Calculated properties

bixbyite In2O3 (Ia-3), F on O's site next to interstitial F, charge +1, spin 1/2, about C1 symmetry, nucleus: In with 6 O at 2.11 to 2.21 Å, 4.52 Å from the atom with the most spin; HSE; ¹¹⁵In nuclear quadrupole coupling constant -134 MHz; EFG asymmetry parameter η 0.17; spin density integrated over the atom's Voronoi cell -0.001 electrons; PAW-sphere s spin population of the atom -0.007 electrons; p contribution to the site's PAW-sphere spin magnetisation -0.002 electrons; d-orbital spin population in the atom's PAW sphere 0.009 electrons